Simulation summary

Formula; Symmetry; System; Theory; Remark; Result
ZnGaInO₄; R3m, no. 160; under biaxial strain of +1.5% in the (101̄0) plane, other dimensions fixed; r²SCAN; -; "strain-induced change in total energy 6.009 meV atom⁻¹; average in-plane stress (σ_xx + σ_yy)/2 (tensile > 0) 5.573 GPa"
Co₂MnGe; Fm3̄m, no. 225; under biaxial strain of -1.6% in the (001) plane; PET-OMat-S (machine-learned potential); -; "strain-induced change in total energy 4.399 meV atom⁻¹; average in-plane stress (σ_xx + σ_yy)/2 (tensile > 0) -3.587 GPa"
SnGe₃Se₃Te; Amm2, no. 38; under biaxial strain of -1% in the (100) plane; GGA-PBEsol; -; "strain-induced change in total energy 1.656 meV atom⁻¹; average in-plane stress (σ_xx + σ_yy)/2 (tensile > 0) -1.051 GPa"
MgPb₅Se₃Te₃; P3m1, no. 156; under biaxial strain of -4.5% in the (112̄0) plane, other dimensions fixed; r²SCAN; doubtful: two programs disagree under PBEsol; strain-induced change in total energy 48.99 meV atom⁻¹
Pd3Cu2In2; R-3m; -0.5% biaxial strain in the (0001) plane; SevenNet-0 (machine-learned potential); -; "strain-induced change in total energy 0.568 meV atom⁻¹; average in-plane stress (σ_xx + σ_yy)/2 (tensile > 0) -1.103 GPa"
TiCuInCl₆; P312, no. 149; under biaxial strain of +1.5% in the (0001) plane; GGA-PBEsol; -; "strain-induced change in total energy 1.361 meV atom⁻¹; average in-plane stress (σ_xx + σ_yy)/2 (tensile > 0) 0.609 GPa"
Cu₂Fe; Fmmm, no. 69; under biaxial strain of +1.5% in the (001) plane, other dimensions fixed; EAM (force field); not the ground state; "strain-induced change in total energy 4.310 meV atom⁻¹; average in-plane stress (σ_xx + σ_yy)/2 (tensile > 0) 3.679 GPa"
IrCoV₂Si₂; P4̄m2, no. 115; under uniaxial strain of +2% in the [110] direction, other dimensions fixed; r²SCAN; -; "strain-induced change in total energy 5.277 meV atom⁻¹; σ (uniaxial, tension positive) 5.910 GPa"
WAlInO₆; P3̄1c, no. 163; under biaxial strain of -1.2% in the (112̄0) plane; GGA-PBEsol; -; "strain-induced change in total energy 3.302 meV atom⁻¹; average in-plane stress (σ_xx + σ_yy)/2 (tensile > 0) -3.703 GPa"
Cd6S2Se3Te; Cm; +0.8% biaxial strain in the (001) plane; MACE-MPA-0 (machine-learned potential); -; "strain-induced change in total energy 0.615 meV atom⁻¹; average in-plane stress (σ_xx + σ_yy)/2 (tensile > 0) 0.409 GPa"
In₆S₇; P2₁/m, no. 11; under biaxial strain of +1.5% in the (001) plane; r²SCAN; -; "strain-induced change in total energy 2.565 meV atom⁻¹; average in-plane stress (σ_xx + σ_yy)/2 (tensile > 0) 1.208 GPa"
Fe13Ge3; Pm-3m; +0.75% biaxial strain in the (001) plane; MACE-MPA-0 (machine-learned potential); -; "strain-induced change in total energy 0.790 meV atom⁻¹; average in-plane stress (σ_xx + σ_yy)/2 (tensile > 0) 1.415 GPa"
vacancy-ordered double perovskite PtCs₂Cl₆; Fm3̄m, no. 225; uniaxially strained by +0.8% along [110]; GGA-PBEsol; -; "strain-induced change in total energy 0.045 meV atom⁻¹; σ (uniaxial, tension positive) 0.134 GPa"
AlZn₃Ba₄; Pmm2, no. 25; [100]–[001] shear strain: +0.75%; PET-OMAD-S (machine-learned potential); -; "strain-induced change in total energy 0.001 meV atom⁻¹; shearing stress 0.025 GPa"
In₃Pd₂; P3̄m1, no. 164; under biaxial strain of +2.4% in the (0001) plane, other dimensions fixed; r²SCAN; doubtful; strain-induced change in total energy 15.45 meV atom⁻¹
Sc3GaAl2N6; Cm; +1.6% uniaxial strain along [001], other dimensions held; PET-MAD-S 1.6+D3(BJ) (machine-learned potential); -; "strain-induced change in total energy 3.005 meV atom⁻¹; σ (uniaxial, tension positive) 5.008 GPa"
NbTaO₅; Pm, no. 6; under biaxial strain of +2.4% in the (001) plane, other dimensions fixed; PET-OMat-S (machine-learned potential); -; "strain-induced change in total energy 24.98 meV atom⁻¹; average in-plane stress (σ_xx + σ_yy)/2 (tensile > 0) 11.14 GPa"
CoFeRu₄Sc₆; P4/mmm, no. 123; uniaxially strained by +3% along [100]; HSE; doubtful; "strain-induced change in total energy 7.870 meV atom⁻¹; σ (uniaxial, tension positive) 5.107 GPa"
In₄AuPd₅; P4/mmm, no. 123; under biaxial strain of +3% in the (100) plane; MACE-MPA-0 (machine-learned potential); -; "strain-induced change in total energy 2.736 meV atom⁻¹; average in-plane stress (σ_xx + σ_yy)/2 (tensile > 0) 0.978 GPa"
Ni₂Co₄Fe; R3m, no. 160; under biaxial strain of -1.5% in the (0001) plane; SevenNet-0 (machine-learned potential); -; "strain-induced change in total energy 6.510 meV atom⁻¹; average in-plane stress (σ_xx + σ_yy)/2 (tensile > 0) -7.325 GPa"
Al₆In₂Sb₅As₃; P3m1, no. 156; under biaxial strain of -1.5% in the (0001) plane; GGA-PBEsol; -; "strain-induced change in total energy 4.796 meV atom⁻¹; average in-plane stress (σ_xx + σ_yy)/2 (tensile > 0) -1.846 GPa"
Tl₄Cs₄Te₄SeS; P1̄, no. 2; under biaxial strain of -2.25% in the (001) plane; GGA-PBEsol; -; "strain-induced change in total energy 2.790 meV atom⁻¹; average in-plane stress (σ_xx + σ_yy)/2 (tensile > 0) -0.461 GPa"
Ba4Ca2SnGeTe8; C2/m; +3% shear strain between [001] and [010]; SevenNet-0 (machine-learned potential); -; "strain-induced change in total energy 2.993 meV atom⁻¹; shearing stress 0.855 GPa"
TiV2NiSi2; R-3m; -1.5% biaxial strain in the (0001) plane; r²SCAN; -; "strain-induced change in total energy 3.910 meV atom⁻¹; average in-plane stress (σ_xx + σ_yy)/2 (tensile > 0) -2.486 GPa"
Cu₄PbSrO₆; C2/m, no. 12; under uniaxial strain of -4.5% in the [100] direction, other dimensions fixed; GGA-PBEsol; -; "strain-induced change in total energy 27.45 meV atom⁻¹; σ (uniaxial, tension positive) -15.41 GPa"
Co₆SiGe₃; Cm, no. 8; uniaxially strained by -3.6% along [001]; PET-OMAD-S (machine-learned potential); -; "strain-induced change in total energy 12.60 meV atom⁻¹; σ (uniaxial, tension positive) -9.336 GPa"
Ir₃Ca₂As₄; P4mm, no. 99; under uniaxial strain of +1.5% in the [001] direction, other dimensions fixed; GGA-PBEsol; -; "strain-induced change in total energy 1.684 meV atom⁻¹; σ (uniaxial, tension positive) 1.993 GPa"
AlB2-type TaB₂; P6/mmm, no. 191; under biaxial strain of -1.5% in the (101̄0) plane; MACE-MPA-0 (machine-learned potential); -; "strain-induced change in total energy 7.634 meV atom⁻¹; average in-plane stress (σ_xx + σ_yy)/2 (tensile > 0) -9.249 GPa"
ZrAl3-type Pd3In; I4/mmm; -1% biaxial strain in the (110) plane; PET-OMAD-S (machine-learned potential); -; "strain-induced change in total energy 2.054 meV atom⁻¹; average in-plane stress (σ_xx + σ_yy)/2 (tensile > 0) -2.087 GPa"
HfWS₂Te₂; P3̄m1, no. 164; under biaxial strain of -1.5% in the (0001) plane, other dimensions fixed; rev-vdW-DF2; doubtful; strain-induced change in total energy 6.102 meV atom⁻¹
H₆InGaN₂F₆; Cm, no. 8; under biaxial strain of +1% in the (001) plane; r²SCAN; -; "strain-induced change in total energy 0.099 meV atom⁻¹; average in-plane stress (σ_xx + σ_yy)/2 (tensile > 0) 0.609 GPa"
Sn7S2Se2Te3; R-3m; -1.2% biaxial strain in the (0001) plane; SG4; -; "strain-induced change in total energy 1.797 meV atom⁻¹; average in-plane stress (σ_xx + σ_yy)/2 (tensile > 0) -0.806 GPa"